DFT results

r²SCAN+SOC run on dicalcium manganate (Ca2MnO4) in Cmce finished: magnetic anisotropy constant = 0.086 MJ/m³, magnetic anisotropy energy = 0.043 meV per magnetic atom